Computed values

DFT-r2SCAN predicts that TcAl₂ (space group Cmcm, no. 63) has a mass per unit volume of 5.88 g cm⁻³, a formation energy with respect to competing phases of -21 meV atom⁻¹, an atomization energy per atom of 5.00 eV atom⁻¹ and a total density of states (TDOS) at E_F of 0.12 per eV per atom. DFT-r2SCAN gives Pa₂UAl (space group P4₂/mmc, no. 131) a volume per atom of 23 Å^3/atom.